| crystal | space group | system | functional | remark | surface energy σ [J m-2] |
|---|---|---|---|---|---|
| orthorhombic Ga1 Ge2 Ir1 (110) | Cmcm | 10.7 Å thick | r2SCAN+SOC | - | 1.23 |
| MAX-phase Ti2GaC (11-20) | - | 7.6 Å thick | AM05 | doubtful: it includes the strain energy of another functional's geometry | 2.66 |
| hexagonal Ag2 Al1 Ba1 (10-10) | P63/mmc | 11.9 Å thick | HSE06 | doubtful: it includes the strain energy of another functional's geometry | 0.81 |
| tetragonal Co5 Si1 (110) | P4/mmm | 5.4 Å thick | HSE06 | doubtful: it includes the strain energy of another functional's geometry | 1.46 |
| Zn4O3S | I-42m | (100) surface, 9.6 Å film | BLYP | doubtful: it includes the strain energy of another functional's geometry | 1.55 |
| rhombohedral Ba1 Ge1 Pd2 (11-20) | R-3m | 8.7 Å thick | r2SCAN | - | 0.90 |
| hexagonal C1 Sn1 Y2 (11-20) | P63/mmc | 3.6 Å thick | HSE06 | doubtful: it includes the strain energy of another functional's geometry | 1.00 |
| tetragonal Ga1 In1 Na2 Se4 (100) | I-4 | 13.4 Å thick | BEEF-vdW | doubtful: it includes the strain energy of another functional's geometry | 0.43 |
| monoclinic barium titanate (BaTiO3) | P21/m | (001) face, 6.3 Å thick | vdW-DF | doubtful: it includes the strain energy of another functional's geometry | 0.47 |
| orthorhombic Ge1 O8 Ti2 Zr1 (010) | Cmm2 | 9.9 Å thick | BEEF-vdW | doubtful: it includes the strain energy of another functional's geometry | 0.89 |
| rhombohedral C4 Ti2 V1 W1 (11-20) | R3m | 4.5 Å thick | PET-OMAD-S (machine-learned potential) | - | 3.57 |
| tetragonal Ag4 Sc1 Y1 (110) | P4/mmm | 10.1 Å thick | PBEsol | - | 1.14 |